Formula	Case	Functional	d_NN(Se–Si) at q = -2 [Å]	Magnitude of the Se displacement from its lattice site for defect charge -2 [Å]
low quartz (silicon dioxide)	Se incorporated on the O sublattice (Se(O))	DD-RSH-CAM	2.17	0.75